First-principles data

monoclinic manganese gallate (MnGa2O4) (space group C2/m), (010) face, t_film = 7.5 Å
functional: BEEF-vdW
remark: not the ground state; doubtful: it includes the strain energy of another functional's geometry
surface formation energy: 1.1 J/m^2

aluminum antimonide (AlSb)
functional: hybrid DFT (HSE06)
calculated maximum bandgap in the neighbourhood of the Fermi energy: 1.843 eV
calculated E_gap (HOMO-LUMO): 1.843 eV
experimental value: band gap = 1.65 eV (300 K)